First-principles data

- Au8S [F-43m]: PET-OMAD-S (machine-learned potential) energy per atom referenced to the Immm structure 64.48 meV/atom
- Ce2ZrO6 [#139]: CHGNet 0.3.0 (machine-learned potential) energy per atom referenced to the Immm structure 6.06 meV/atom
- C54 titanium digermanide [#70]: r2SCAN energy per atom referenced to the Immm structure -170.8 meV/atom